Computed values

- GaBNP (space group P-6m2, hexagonal), C-on-N substitution, 1 out of 9: LDA net spin magnetic moment per cell 1 μ_B, largest local magnetic moment (spin contribution) 0.218 μ_B
- Ca3PbF8 (space group Pm-3m), O substituting for F, 1 in 16: MS2 net spin magnetic moment per cell 1 μ_B, largest local magnetic moment (spin contribution) 0.478 μ_B
- β-tin nitride, C-on-N substitution (site 1 of 2), doped with 6.25% carbon: PBE net spin magnetic moment per cell 0.989 μ_B, largest local magnetic moment (spin contribution) 0.789 μ_B
- Pb2ZrTiO6 (space group P4mm), N substituting for O (next to 1 Ti), 4.17% N: PBEsol (remark: doubtful: the moment doesn't fit the electron count, so bands are partly filled on this k-mesh) net spin magnetic moment per cell 0.854 μ_B, largest local magnetic moment (spin contribution) 0.348 μ_B
- alpha-LiAlO2 (space group R-3m), neutral H interstitial, 28-atom cell: PBEsol net spin magnetic moment per cell 1 μ_B
- ordered Mg0.25Zn0.75O (space group P3m1, trigonal), Cu-on-Mg substitution, 1 out of 4: PBEsol net spin magnetic moment per cell 0.999 μ_B, largest local magnetic moment (spin contribution) 0.580 μ_B
- Cd6S3SeTe2 (space group P3m1, trigonal), P-on-Te substitution (site 1 of 2), 1 out of 6: PBEsol+D3(BJ) (remark: doubtful) net spin magnetic moment per cell 0.236 μ_B, largest local magnetic moment (spin contribution) 0.096 μ_B
- ordered Sn1.5Si1.5N4 (space group Pm, monoclinic), Bi-on-Si substitution (site 2 of 3), 1 out of 6: r2SCAN+D3(BJ) (remark: doubtful) net spin magnetic moment per cell 0.500 μ_B, largest local magnetic moment (spin contribution) 0.098 μ_B
- K3Cl2Br (space group P-6m2, hexagonal), neutral native Br interstitial, supercell of 24 atoms: PBE+D3(BJ) (remark: doubtful) net spin magnetic moment per cell 0.333 μ_B, largest local magnetic moment (spin contribution) 0.109 μ_B
- Hg3Cd2MgS6 (space group Cm, monoclinic), neutral Hg vacancy defect (site 1 of 2), supercell of 36 atoms: PBEsol (remark: doubtful) net spin magnetic moment per cell 0.213 μ_B, largest local magnetic moment (spin contribution) 0.035 μ_B
- zircon-type hafnium silicate, Sb-on-Si substitution, 1 out of 8: LDA net spin magnetic moment per cell 1 μ_B, largest local magnetic moment (spin contribution) 0.264 μ_B
- mercury chromium sulfide (space group I41/amd, tetragonal), Sb-on-Hg substitution, 1 out of 4: PBE net spin magnetic moment per cell 23.26 μ_B, largest local magnetic moment (spin contribution) 2.827 μ_B